Simulation summary

orthorhombic O₅TiY₂ (space group #62), O self-interstitial, in the growth that favours it most by r2SCAN with HSE06 band edges => defect formation energy at the valence band maximum (q = +1) 1.41 eV, defect formation energy at the valence band maximum (q = 0) 1.60 eV, defect formation energy at the valence band maximum (q = -2) 6.52 eV